Calculated properties

compound & case & functional & mean Si-Ge bond length between it and the substrate before the kick [Å] & intragroup Si-Cl bond length before the kick [Å] & summed Bader atomic charges of the moiety before the momentum kick [e] \\
\hline
Si$_{0.5}$Ge$_{0.5}$(100)-(2×1):H, one H per dimer atom, with an Cl areal density of 1.6 nm⁻² replacing H & recoil ejection of SiCl from the surface, kick along the outward normal to the group SiCl as a whole, which has 3 Si-Ge bonds to the surface and whose Si lies 1.94 Å below the highest atom, 1.22 nm² cell at 0 K & r²SCAN & 2.41 & 2.08 & 0.17 \\